Simulation summary

single Mo adatom on free-standing pristine monolayer 1H-MoS2 under 2% biaxial tensile strain
functional: rev-vdW-DF2 on r²SCAN+rVV10 geometries
remark: not checked against measurements; assumes that the spin changes freely
ΔE‡ for passage through the sheet from the most stable site: 2.23 eV

W adatom on free-standing O-doped 1H-WSe2 monolayer (one upper-face Se replaced by O)
functional: HSE06+rVV10 on r²SCAN+rVV10 geometries
remark: not checked against measurements; the top is a crossing of two electronic states; assumes that the spin changes freely; a lower state that displaces an atom of the sheet isn't counted
ΔE‡ for passage through the sheet from the most stable site: 2.50 eV